First-principles data

LaRhCu$_{4}$ in Cmmm; r²SCAN; cell volume per atom: 15.6 Å^3/atom
DyNiIn in P$\bar{6}$2m, (11$\bar{2}$1) slab, NM calculation; r²SCAN; surface energy σ: 1.21 J m-2
Ca2MgSb2 in Pnma; r²SCAN; magnetization M: 0.00 Bohr magnetons per atom
GaSb, doped with 10^18.92 cm⁻³ Cd, grown at 400 °C with anion share 0.5; VASP (PBEsol with hybrid band edges); log10 hole carrier concentration (cm-3): 18.92; log10 of the compensating charge density in cm⁻³: 13.43; supersaturation Δμ: -0.0644 eV